Simulation summary

[r2SCAN+SOC] trigonal Ag₃Al₅ [P3m1, no. 156]: density of states within about 0.4 eV of the Fermi level = 0.337 states/eV per atom
[r2SCAN+D3(BJ)] Lu4In2C3At6 [C2/m]: volume = 26.5 Å³ per atom
[PBEsol] A15 triniobium aluminide [Pm3̄n, no. 223], Ga_Al defect, dopant: Ga, 25% (remark: doubtful: the cells may differ in a second way, such as a distortion that only some of them made, so their differences needn't come from the stated change): density of states within about 0.4 eV of the Fermi level = 1.254 states/eV per atom
[PBEsol] 2H-ScCuO2 [P63/mmc], V substituting for Cu, 25% V (remark: doubtful: the moment doesn't fit the electron count, so bands are partly filled on this k-mesh): calculated gap between filled and empty levels = 0.000 eV
[MACE-MPA-0 (machine-learned potential)] orthorhombic InPd₄Sb₃ [Imm2, no. 44], (010) slab, t_film = 5.6 Å: surface energy = 0.92 J/m²
[r2SCAN+SOC] monoclinic BaMg₁₁Zn [C2/m, no. 12], V_Ba⁰ defect, 52-atom host supercell: density of states within about 0.4 eV of the Fermi level = 0.437 states/eV per atom
[PBEsol] Ti3Ir [Fm-3m], (110) surface, 11.0 Å film: work function = 4.34 eV
[PBEsol] tetragonal Ta₃Mo₅ [I4mm, no. 107]: elastic constant C33 = 414.5 GPa, elastic constant C44 = 91.54 GPa, Poisson's ratio (Hill average) = 0.320, longitudinal speed of sound in a polycrystal = 5.460 km/s, transverse speed of sound in a polycrystal = 2.810 km/s, elastic Debye temperature = 371.1 K
[r2SCAN] monoclinic PbMgAsO₄Cl [C2/c, no. 15]: electron effective mass = 1.84 electron masses
[HSE06] tetragonal BaNi₂SnSb [P4/nmm, no. 129], V_Sb⁰ defect, 30-atom host supercell, chemical potentials taken from the elemental phases (remark: doubtful: it includes the strain energy of another functional's geometry): formation energy = 1.75 eV
[vdW-DF-cx] monoclinic Zn₃AsCl₃ [Pm, no. 6]: calculated widest gap near the Fermi level = 1.333 eV, calculated gap between filled and empty levels = 1.333 eV
[r2SCAN] monoclinic CaMnF₆ [C2/m, no. 12]: volume = 15.1 Å³ per atom
[PBEsol] tetragonal V₂MoWO₁₀ [P4̄, no. 81]: calculated band gap = 0.00 eV
[r2SCAN+D3(BJ)-ATM] tetragonal Fr₄TeO₅ [I4, no. 79], Ta_Te defect, substituted fraction x = 1/4: net spin moment of the cell = 1 μB
[vdW-DF-cx] LaYAsSb [R3m], (11-20) surface, 10.8 Å film: work function = 3.80 eV
[HSE06] PdNi2S4 [I41/amd], Zn substituting for Ni, 1 in 8: density of states within about 0.4 eV of the Fermi level = 0.284 states/eV per atom
[SCAN] triclinic SrBi₂HfSO₅ [P1, no. 1] (remark: doubtful: it includes the strain energy of another functional's geometry): formation energy = -2.21 eV per atom
[MACE-MPA-0+D3(BJ) (machine-learned potential)] tetragonal Cu₂Bi₂O₂SSe [P4mm, no. 99], two-dimensional structure, number of layers: 2: cleavage energy = 2.29 J/m²
[MACE-MPA-0 (machine-learned potential)] rhombohedral B₅P₂AsSb₂ [R3m, no. 160]: elastic constant C44 = 51.11 GPa, Poisson's ratio (Hill average) = 0.317, Vickers hardness (empirical estimate) = 8.781 GPa, longitudinal speed of sound in a polycrystal = 6.682 km/s, transverse speed of sound in a polycrystal = 3.457 km/s, elastic Debye temperature = 469.0 K
[r2SCAN] Pt2NiAl3 [P-4m2], Pd substituting for Pt, 1 in 8: substitution energy = 0.93 eV
[HISS] hexagonal La₂LuScO₆ [P6̄m2, no. 187], (112̄0) slab, t_film = 3.8 Å: electron affinity = 1.49 eV
[PBEsol] rhombohedral Hf₅N₄ [R3̄m, no. 166], Ti_Hf defect (site 1 of 3), substituted fraction x = 1/20: density of states within about 0.4 eV of the Fermi level = 0.447 states/eV per atom
[HISS] trigonal Sc₆IrTe₂ [P31m, no. 157], Sn_Ir defect, substituted fraction x = 1/6: density of states within about 0.4 eV of the Fermi level = 0.660 states/eV per atom
[r2SCAN] tetragonal Ta₂NbMo₅ [I4/mmm, no. 139], (100) slab, t_film = 11.2 Å: work function = 4.55 eV